{"compound": "SiC", "space_group": "P63mc", "system": "four-layer ABC-stacked (cubic) inclusion on (0001), both interfaces combined, period 55 Å", "method": "DFT-r2SCAN", "remark": "not checked against measurements", "theoretical decrease in band gap [eV]": 0.774, "VBM shift relative to the perfect crystal [eV]": 0.106, "conduction-band-edge shift with respect to the defect-free crystal, ΔE_CBM [eV]": -0.668}
{"compound": "a-Ga-Zn-O (Ga:Zn = 1:2) containing an O_i defect", "system": "at a site where it rests at charge 0 as a peroxide ion, with O bonded to Zn at 1.97 Å, Zn at 2.04 Å, Zn at 2.20 Å, and O bonded to Zn at 2.01 Å, Ga at 2.20 Å, Zn at 2.50 Å", "method": "DFT-r2SCAN", "remark": "a learned potential made the glass; not checked against measurements, and a related check on crystals missed; one site in one model; includes a lasting rearrangement of the glass", "ε(0/2-) − E_v [eV]": 0.81}
{"compound": "InGaZnO4 (R3m) with Ce on 25% of the Ga sites (3.1×10²¹ cm⁻³)", "system": "crystal with Ga and Zn in separate layers, periodic array of neutral dopants, at the undoped r2SCAN lattice, no spin-orbit coupling", "method": "LAK on r2SCAN geometries", "remark": "not checked against measurements; dopant states pin the Fermi level, so the carrier count is an estimate", "mean energy of the lowest majority-spin Ce f level in the conduction band (above the valence band edge) [eV]": 2.68, "bottom of the lowest majority-spin Ce f level in the conduction band (above the valence band edge) [eV]": 2.02, "top of the lowest majority-spin Ce f level in the conduction band (above the valence band edge) [eV]": 2.80, "filling of the lowest majority-spin Ce f level in the conduction band [%]": 91, "share on Ce of the lowest majority-spin Ce f level in the conduction band [%]": 86}
{"compound": "Ce-doped tetragonal Hf0.5Zr0.5O2 (P42/nmc) with 6.25% of the cation sites substituted", "system": "+3% biaxial strain relative to the polar phase's (111) plane, lowest-energy orientation for this phase, one Hf15Zr15Ce2O64 SQS cell", "method": "HSE06 on r2SCAN+rVV10 geometries", "remark": "not checked against measurements; the tetragonal cell is distorted, and is tetragonal only on average", "theoretical electronic band gap (counting any defect levels) [eV]": 3.95}
{"compound": "the gas-phase dissociative ionization e⁻ + C2HCl3 → CHClCCl + Cl⁺ + 2 e⁻", "system": "parent molecule: trichloroethylene", "method": "B2GP-PLYP-D3(BJ)//ωB97X-D3(BJ)", "remark": "this method's mean absolute error is over its lab check's limit", "thermochemical reaction threshold ΔE(0 K) [eV]": 16.65}
{"compound": "bare (010) surface of NiSi (space group Pnma, b < a and b < c)", "system": "C atom (bonded to 2 C and O, and to Si of the surface) of intact adsorbed acetylacetone (enol), θ = 0.89 nm⁻²", "method": "RPBE ΔSCF on r2SCAN+rVV10 geometries", "remark": "its lab check passed, but had no case like this; the thin slab distorts; the surface is metastable, as it has a lower form", "C 1s core-level binding energy relative to E_F (calibrated against one experimental peak) [eV]": 286.03}
{"compound": "a-Al2O3 slab with 7.2 surface OH per nm²", "system": "reaction MoCl5 → MoCl4* + Cl* at a full inhibitor layer of dichlorodimethylsilane (bound by SiMe2Cl2 + H* → SiC2H6Cl* + HCl; 3.6 per nm²), A = 1.11 nm² per cell", "method": "HSE06-D3(BJ)//r2SCAN+rVV10", "remark": "not checked against measurements; a surface atom is drawn up, over an unknown barrier; an inhibitor lifts off the surface, over an unknown barrier; includes a rearrangement of the surface; one patch of a glass that a learned potential made; other bonds change too; the slab has a lower form; the top may be a constrained point on the way into the layer", "transition-state energy relative to the separated reactants [eV]": 3.12, "change in transition-state energy due to the inhibitor (inhibited − uninhibited, most favorable site on each) [eV]": 5.08}
{"compound": "COS adsorbed on bare W(110)", "system": "coverage 0.88 per nm², intact", "method": "r2SCAN+rVV10", "remark": "at best metastable, as a reacted form is lower in r2SCAN+rVV10", "total Bader charge summed over the adsorbate atoms, net of nuclear charge [e]": -1.60, "work function change upon adsorption [eV]": 0.01}
{"compound": "TaP", "space_group": "I41md", "system": "free-standing 0.65 nm thick (112) film, 6 atomic layers, unlike faces with the top one Ta-terminated, 300 K, current along [11-1]", "method": "PBEsol on rescaled r2SCAN geometries", "remark": "not checked against measurements; functionals differ widely on its moments", "ballistic Landauer conductance per width [G₀/nm]": 2.60, "G_ballistic/A [×10¹⁵ S/m²]": 0.311, "Sharvin conductance per unit area relative to the bulk value": 9.93, "(σ/τ)/(σ/τ)_bulk at equal constant τ": 4.73}
{"compound": "Al0.67Sc0.33N (wurtzite), La content 8.33% of cation sites", "system": "film orientation (0001), biaxial strain 0%, one Al28Sc16La4N48 SQS, switching path: uniform, via layered hexagonal", "method": "HSE06 on r2SCAN+rVV10 geometries", "theoretical electronic band gap (at the transition state) [eV]": 2.18}
{"compound": "amorphous Si3N4 with 4.3 NH2 and 4.3 NH per nm²", "system": "reaction N-H* + WOCl4 → N-WCl4(OH)*, 1.16 nm² cell, gas at 10 Pa", "method": "transition-state theory on rev-vdW-DF2//r2SCAN+rVV10", "remark": "this method missed its lab check on sticking probabilities; includes a surface proton's move; its edge-sharing tetrahedra may be unusually reactive; one patch of a glass that a learned potential made; other bonds change too; the slab has a lower form", "log10(k/s⁻¹) from the adsorbed state at 250 °C": 0.9}
{"compound": "gas-phase dissociative electron attachment e⁻ + C5F10O → i-C3F7 + CF3CO⁻", "system": "parent molecule: perfluoro(3-methyl-2-butanone)", "method": "r2SCAN-D4//ωB97X-D3(BJ)", "remark": "not checked against measurements", "thermochemical reaction threshold ΔE(0 K) [eV]": 1.68}
{"compound": "non-polar orthorhombic (Pbcn) HfO2 with La on 6.25% of the cation sites and compensating vacancies on 1.56% of the O sites", "system": "stress-free, one quasi-random Hf30La2O63 cell", "method": "DFT-r2SCAN", "remark": "not checked against measurements", "relative energy with respect to the ferroelectric Pca2_1 phase [meV per formula unit]": 36.4}
{"compound": "alpha-quartz SiO2", "system": "Se replacing O (Se(O)), charge -1, spin 1/2, about C1 symmetry, nucleus: O with 2 Si at 1.60 to 1.69 Å, 1.69 Å from the atom with the most spin", "method": "DFT-HSE06", "remark": "this charge is never the stable one", "¹⁷O A-tensor eigenvalue of smallest magnitude [MHz]": -84.8, "oxygen-17 hyperfine interaction tensor eigenvalue with the middle absolute value [MHz]": -86.8, "principal component of A(¹⁷O) with the largest absolute value [MHz]": -138, "A_iso^core(¹⁷O) [MHz]": 12.6}
{"compound": "OSG network (SiCOH) of composition Si22C22O33H66 with as many CH3 groups as silicon atoms", "system": "reaction Si-CH3 + HCl → Si-Cl + CH4 of one molecule with one Si-CH3 bond, at a typical Si–C linkage of 1.84 Å, target Si bonded to 3 O and 1 C, leaving C to 3 H and 1 Si, with Si–C–X angles of 110°, 111° and 112°", "method": "PBE0-D3(BJ) on r2SCAN+rVV10 geometries", "remark": "the glass is a bond-switching model", "theoretical E_LUMO − E_HOMO at Γ for the starting cell without the molecule [eV]": 7.65, "theoretical supercell band gap at Γ with the unreacted molecule nearby [eV]": 7.71, "theoretical zone-centre energy gap of the cell at the reaction's saddle point [eV]": 6.28, "theoretical E_g (supercell, Γ, product state) [eV]": 7.63}
{"compound": "gas-phase DI channel e⁻ + Ge(O)H → 2e⁻ + GeO⁺ + H", "method": "r2SCAN-D4//ωB97X-D3(BJ)", "remark": "not checked against measurements", "thermochemical reaction threshold ΔE(0 K) [eV]": 11.73}